Compound	Symmetry	Case	Functional	Remark	Result	observed
SnO	R-3	(10-10) surface	DFT-r2SCAN	-	surface energy σ 0.36 J/m²	-
NbMn3O8	C2/m	-	DFT-HSE06	-	formation energy from the elements -1.97 eV atom⁻¹	-
(1 0 0)-oriented PdHfGe surface	F-43m	-	DFT-r2SCAN	may be polar	surface energy σ 1.97 J/m²	-
TiHgO3	R-3	-	r2SCAN+rVV10	-	decomposition energy (negative if stable) 47 meV atom⁻¹	-
Y4C3	I-43d	-	perturbation theory (r2SCAN)	-	high-frequency dielectric constant ε∞ used in the AMSET calculation 13.7	-
Mg3Sb2	I-42d	temperature: 300, bands: hse06, carriers: electrons, doping: 19	AMSET without the carriers' screening of phonons (r2SCAN's bands fitted to HSE06's, with spin-orbit coupling)	-	μn at room temperature from AMSET 132 cm²/Vs; electron drift mobility along the second-best axis at room temperature from AMSET 156 cm²/Vs; ratio of POP to total scattering rate for electrons in the pristine crystal at room temperature 97 %; electron POP scattering rate at room temperature (undoped crystal) 35.7 per ps; AMSET carrier mobility at an n-type doping level of 10¹⁹ cm⁻³ and T = 300 K 77 cm²/Vs; electrical conductivity at an electron concentration of 10¹⁹ cm⁻³ and 300 K (AMSET) 123 S/cm	Mg3Sb2 (P-3m1): electron mobility = 20 cm²/(V s) (298 K)
V2TiO6	Amm2	-	HSEsol	the magnetic order is undecided	largest atom-resolved magnetic moment 0.78 Bohr magnetons; spontaneous magnetization 0.00 T; ferromagnetic stabilization energy relative to the lowest competing magnetic order -1 meV per magnetic atom	-
MgBi2O6	P321	temperature: 300, grain: 50	Boltzmann equation in PET-MAD, on a structure that the potential relaxed and DFT didn't	-	average κL at room temperature (MLIP, BTE) 3.82 W/(m K); BTE-calculated κ_latt in the direction of easiest heat flow at room temperature (ML interatomic potential) 3.83 W/(m K); smallest eigenvalue of κ_lat (ML potential, phonon BTE, T = 300 K) 3.79 W/(m K); κph anisotropy ratio (max/min, 300 K, MLFF + BTE) 1.01; average isotopically pure lattice thermal conductivity at room temperature (BTE, machine-learning potential) 3.82 W/(m K); mean ratio of phonon linewidth to phonon frequency at room temperature from the Boltzmann equation with MLIP force constants 1.81 %	-